Simulation summary

the InGaP (In content 56.25%)/AlAsP (P content 50%) interface, strained to AlAs0.75P0.25 (001) was studied in HSE06+SOC, where its conduction band offset E_c(AlAs0.5P0.5) − E_c(In0.5625Ga0.4375P) equals -0.213 eV, its valence band offset E_v(In0.5625Ga0.4375P) − E_v(AlAs0.5P0.5) equals 0.346 eV, its computed band gap E_g of In0.5625Ga0.4375P equals 1.853 eV and its computed band gap E_g of AlAs0.5P0.5 equals 1.985 eV.
Within r²SCAN+rVV10, Pnma GdScO3(100) on F-43m ZnS(110) is found to have an interfacial work of separation of 1.23 J/m², a shortest film–substrate distance of 1.98 angstrom and an interface dipole (ID) of -1.27 eV.